First-principles data

Crystal, System, Theory, Remark, Result
"m-ZrO₂ (001) slab in vacuum (P21/c, 6 cation layers)", "uncapped, biaxial strain: +1.5%", r2SCAN+rVV10, the same calculation in HSE06 missed its lab check; the k-mesh can miss a band edge, bulk-referenced ionization potential (average of the two surfaces) 7.51 eV
a free-standing (110) film of 6 cation layers cut from tetragonal (P42/nmc) Hf0.5Zr0.5O2, "indexed on a 3.6 × 3.6 × 5.2 Å cell, Hf and Zr in alternate planes, bare", one-shot HSE06 on r2SCAN+rVV10 orbitals and geometries, not checked against measurements; it may have no barrier to the lower form; only metastable; the k-mesh can miss a band edge, mean ionization potential (IP) of the top and bottom surfaces 8.21 eV; mean electron affinity of the two faces 3.19 eV; theoretical Eg (counting any surface states) 5.01 eV
"freestanding HfO₂ membrane with (101) faces and 8 cation layers, derived from the polar oIII polymorph (Pca2_1)", "polar c axis, 1 O adsorbed as peroxide per 36 Å² cell on each surface", one-shot HSE06 on r2SCAN+rVV10 orbitals and geometries, this method missed its lab check; it may have no barrier to the lower form; only metastable; the k-mesh can miss a band edge, bulk-referenced ionization potential of the positively polarized surface 7.64 eV; bulk-referenced ionization potential of the negatively polarized surface 9.80 eV